Computed values

At the r²SCAN level, a neutral Ru vacancy in Ta3NbW2Ru2 (space group Pmm2) (32-atom cell) shows an average displacement of first-nearest-neighbor atoms away from the defect site of -0.048 Å and a largest displacement of a host atom of 0.052 Å.
At the r²SCAN level, a neutral N monovacancy (site 4 of 5) in Ga3Al3N5P (space group No. 8) (36-atom cell) shows an average displacement of first-nearest-neighbor atoms away from the defect site of -0.003 Å and a largest displacement of a host atom of 0.198 Å.